According to LAK on r2SCAN geometries, an In atom (bonded to 5 O; to 6 O without the defect; 2.22 Å from the defect) at an O vacancy (charge 0; the missing O was bonded to 3 In and 1 Ga; nearest metals Ga at 1.4 Å, In at 1.9 Å, In at 2.2 Å, In at 2.6 Å and Ga at 3.4 Å) in InGaZnO₄ in the amorphous phase (remark: such values missed their lab check, which had only other elements; a learned potential made the glass) has a ¹¹⁵In quadrupole coupling C_Q (eQV_zz/h) of -75 MHz.